DFT results

rhombohedral HfAuN (10-11) (R-3m), 12.1 Å film | SevenNet-l3i5 (machine-learned potential) (remark: doubtful: the cells may differ in a second way, such as a distortion that only some of them made, so their differences needn't come from the stated change) | E_surf 0.99 J/m2
hexagonal Y3MnAl3Ge2 (10-10) (P-62m), 11.9 Å film | HSE06 hybrid DFT (remark: not the ground state; doubtful: it includes the strain energy of another functional's geometry) | E_surf 1.25 J/m2